Calculated properties

r2SCAN meta-GGA gives V_O near the SiO₂/Si₃N₄ interface (distance to interface 1 = 0.4 Å, in a-SiO₂, Si coordination number 2) (remark: one site in one model; shallow levels aren't counted; the carrier is trapped on other atoms nearby) a stable charge with the Fermi level at the VBM of amorphous Si3N4 of 0.00 e and a stable charge with the Fermi level at the CBM of amorphous Si3N4 of -2 e.